Compound  Case  Functional  Remark  Zr 3d5/2 relative binding energy (substrate line set to zero) [eV]
hydroxylated m-ZrO₂(1̄11) at a bridging OH coverage of 4.5 nm⁻²  surface Zr atom (bonded to 7 O and H, and to Si of the adsorbate; 1.2 Å below the adsorbate-free surface's top heavy atom) beside reacted SiH2I2 (split into SiH2 (on O and Zr), I (on Zr) and I (with no bond to the surface)), 0.75 nm⁻² coverage  PBEsol ΔSCF on r²SCAN+rVV10 geometries  its lab check passed, but had no case like this; other products may be lower; less sure, as electrons probably drifted into a level that the hole pulls down; less sure for a transition metal in a compound  0.23